We ran optB88-vdW on rev-vdW-DF2 geometries on an ordered monolayer of the thiol C11H24S (R-SH → RS* + H*, R = undecyl, H* on a surface anion) on uncoated wurtzite-phase ZnO (101̄0) (2.98 molecules per nm², 1 per cell) (remark: not checked against measurements) and found that its average reaction energy per adsorbate (uncoated surface and gas as reference, negative = favourable) is -3.16 eV.